Compound & Space group & System & Method & Result \\
\hline
AgAu2Co & Pmm2 & - & PBE & maximum first-shell bond length around silver 2.944 Å \\
AgAl6AuHf4 & C2/m & biaxial ε∥ = -1%, (001) plane & PBEsol & maximum first-shell bond length around silver 2.605 Å; relative change in the (001) interplanar spacing 0.631 % \\
AgAlCuPt & Pmmm & biaxial ε∥ = -1%, (001) plane & PBEsol & maximum first-shell bond length around silver 2.820 Å \\
Ag2F12HfMo & Cmmm & +2% [010] uniaxial strain & rev-vdW-DF2 & maximum first-shell bond length around silver 2.490 Å; mean lateral strain ε_lat -0.105 % \\
Ag3KSe2 & C2/m & biaxial ε∥ = +3%, (010) plane & r2SCAN & maximum first-shell bond length around silver 3.190 Å; relative change in the (010) interplanar spacing -2.004 % \\
Li2AgAuPd2O4 & Pmm2 & -1% biaxial strain in the (100) plane & PBE & maximum first-shell bond length around silver 2.221 Å; relative change in the (100) interplanar spacing 0.661 % \\
Ag2Al2S3Se & C2 & biaxial ε∥ = +3%, (001) plane & PBEsol & maximum first-shell bond length around silver 2.634 Å; relative change in the (001) interplanar spacing -3.621 % \\
AgGe2MgNi2 & Pmn21 & - & PBE & maximum first-shell bond length around silver 3.526 Å \\
PdNiAg2 & Pmmm & +0.8% biaxial strain in the (010) plane & PBE & maximum first-shell bond length around silver 2.918 Å; relative change in the (010) interplanar spacing -1.213 % \\
Ag2PdSn & Pm & +1.6% [100] uniaxial strain & PBE & maximum first-shell bond length around silver 3.229 Å; mean lateral strain ε_lat -0.526 % \\
BaAg2SnSe4 & I222 & - & PBE & maximum first-shell bond length around silver 2.565 Å \\
AgW3 & P2/m & biaxial ε∥ = +1%, (001) plane & PBE & maximum first-shell bond length around silver 3.237 Å; relative change in the (001) interplanar spacing -1.212 % \\
Ag2Al3Co2 & Cm & -2% [001] uniaxial strain & PBE & maximum first-shell bond length around silver 3.407 Å; mean lateral strain ε_lat 0.583 % \\
AgCuS & Cmcm & biaxial ε∥ = +1.5%, (100) plane & PBEsol & maximum first-shell bond length around silver 2.416 Å \\
Ag2W3 & Fmmm & biaxial ε∥ = +1.2%, (100) plane & PBEsol & maximum first-shell bond length around silver 3.278 Å; relative change in the (100) interplanar spacing -1.232 % \\
LiAg7O4 & C2/m & +1.5% biaxial strain in the (100) plane & PBEsol & maximum first-shell bond length around silver 2.057 Å; relative change in the (100) interplanar spacing -2.719 % \\